Nb3SnC (Cmcm) was studied in LDA, where its electronic density of states near the Fermi level (within about 0.2 eV) equals 0.634 states/eV per atom.